an adlayer of (CH3)3CN on Si-terminated Mo3Si(110), 2.03 nm² cell / r2SCAN+rVV10//rev-vdW-DF2 (remark: not checked against measurements; a forced packing, past saturation; lies above a mixture of thinner and denser layers in rev-vdW-DF2) / ΔEf per adsorbate at θ = 4.4 nm⁻² (ref. CH4(g), NH3(g), H2(g)): 3.36 eV
amorphous ZrF4 model, reaction Zr(hfac)2* + 2 F* → Zr vacancy + ZrF2(hfac)2(g) at a top Zr atom (originally bonded to 6 F), 1.39 nm² surface cell / rev-vdW-DF2//r2SCAN+rVV10 (remark: not checked against measurements; crowded by its periodic images; one site of one small amorphous model) / etch product desorption energy: 2.49 eV